Sc4Nb2Sn3C3 [#15] by DFT (r2SCAN) -> electric field gradient (EFG) V_zz at niobium nuclei 5.97 ×10²¹ V/m², EFG asymmetry parameter η at the Nb site 0.41, modulus of the niobium nuclear quadrupole coupling e²Qq/h 46.2 MHz, highest nuclear quadrupole resonance frequency of niobium 7.59 MHz
SrLaN2 [#12] by DFT (r2SCAN) -> modulus of the lanthanum nuclear quadrupole coupling e²Qq/h 121 MHz, highest nuclear quadrupole resonance frequency of lanthanum 25.7 MHz
Cu7ZnAl4 [#2] by DFT (r2SCAN) -> elastic stiffness C11 286 GPa, elastic stiffness C12 50.0 GPa, elastic stiffness C13 83.9 GPa, elastic stiffness C22 268 GPa, elastic stiffness C23 95.4 GPa, elastic stiffness C33 229 GPa
VF4 [#58] by hybrid DFT (HSE06) -> computed minimum vertical gap between the valence and conduction bands 3.40 eV
alluaudite-type NaCdIn2(PO4)3 by DFT (r2SCAN) -> elastic stiffness C11 121 GPa, elastic stiffness C12 43.5 GPa, elastic stiffness C13 62.8 GPa, elastic stiffness C22 186 GPa, elastic stiffness C23 74.0 GPa, elastic stiffness C33 198 GPa
C10H14Cl2N4OZn [#2] by r2SCAN+rVV10 -> energy above the hull (EAH) 216 meV atom⁻¹, E_coh 4.50 eV/atom, mass per unit volume 1.72 g cm⁻³
MgFeAl6Si2O12(BO3)2 [Pmc21] by hybrid DFT (HSE06) -> computed band gap 3.88 eV
Ca3YSe4 [Cmmm] by r2SCAN+rVV10 -> σ_abs/V for a small spherical nanoparticle in water at λ = 400–700 nm 2.2 μm²/μm³, σ_abs/V for a small spherical nanoparticle in water at λ = 700–1350 nm 24 μm²/μm³
BaCu2CdF8 [#97] by hybrid DFT (HSE06) -> magnitude of the largest Cu magnetic moment within atomic spheres 0.81 Bohr magnetons
Nd3Cu3Sb4 [#220] by DFT (r2SCAN) -> modulus of the antimony nuclear quadrupole coupling e²Qq/h 233 MHz, highest nuclear quadrupole resonance frequency of antimony 69.8 MHz
Rb3HClF [#11] by r2SCAN+rVV10 -> modulus of the chlorine nuclear quadrupole coupling e²Qq/h 0.543 MHz, highest nuclear quadrupole resonance frequency of chlorine 0.273 MHz, electric field gradient (EFG) V_zz at fluorine nuclei -0.26 ×10²¹ V/m², EFG asymmetry parameter η at the F site 0.63
Ca2MgSn9 [#123] by DFT (r2SCAN) -> average interband ε₂ between 800 and 2500 nm 107
C14H10CdN12S2 [#15] by r2SCAN+rVV10 -> electron occupation of the 1s subshell per hydrogen atom 0.7, occupied H 1s band center relative to the valence band maximum -6.42 eV, electron occupation of the 3p subshell per sulfur atom 4.4, occupied S 3p band center relative to the valence band maximum -1.83 eV
MnIn2Cr2S6 [#12] by DFT (r2SCAN) -> band center ε_3d − E_F of occupied Cr states -2.96 eV, electron occupation of the 3p subshell per sulfur atom 4.8, band center ε_3p − E_F of occupied S states -4.19 eV
Ba2GeTe2Se2 [P21/m] by r2SCAN+rVV10 shifted to the HSE06 gap -> computed blueshift of the absorption onset from the bandgap 0.51 eV, photon energy at which the direct absorption coefficient reaches 10 μm⁻¹ 2.56 eV, absorption coefficient at 589 nm from direct transitions 1.2 per μm, limiting efficiency of a 0.5-micrometre-thick solar cell based on the direct absorption spectrum 20.8 %
Sr2La2O5 [#64] by r2SCAN with spin–orbit coupling -> r2SCAN gap with SOC 3.89 eV
Y2Pd3GaGe4 [#115] by DFT (r2SCAN) -> Re ε_r at 633 nm wavelength 1.4, imaginary part of the relative permittivity at 633 nm 20
CsInSnBr6 [#149] by r2SCAN+rVV10 -> electron DOS mass m_de 1.1 m_e, conduction-band effective DOS at 300 K 2.8e+19 cm^-3, energy separation to the next conduction band 1.25 eV, hole effective mass m_h* 22 m_e, effective hole mass for density of states calculations 20 m_e, effective density of states at the valence band edge at 300 K 2.2e+21 cm^-3
K2Cd2Te2S [#12] by r2SCAN+rVV10 -> computed smallest direct gap including spin–orbit coupling (SOC) 1.89 eV
LaNiZn2Ga [#123] by DFT (r2SCAN) -> Re ε_r at 633 nm wavelength 4.4, imaginary part of the relative permittivity at 633 nm 23
Ca2MnTiO6 [#14] by r2SCAN+U -> hole mass 5° off the a-axis 4.6 m_e, hole effective mass along b 4.8 m_e, effective hole mass along a direction tilted 5° from the normal to the a–b plane 6.7 m_e
Sn2SiS4 [Cm] by hybrid DFT (HSE06) -> computed band gap 1.42 eV; vs expt.: Sn2SiS4 (monoclinic, P21/c): band gap = 2.0 eV
Sc5Al3 [I4/mmm] by DFT (r2SCAN) -> nearest-neighbour Sc–Al distance 2.92 Å, nearest-neighbour Sc–Sc distance 3.10 Å
Ni6CuAl [P4/mmm] by DFT (r2SCAN) -> electric field gradient (EFG) V_zz at copper nuclei -0.44 ×10²¹ V/m², EFG asymmetry parameter η at the Cu site 0.00, modulus of the copper nuclear quadrupole coupling e²Qq/h 2.32 MHz, highest nuclear quadrupole resonance frequency of copper 1.16 MHz, electric field gradient (EFG) V_zz at aluminum nuclei -0.22 ×10²¹ V/m², EFG asymmetry parameter η at the Al site 0.00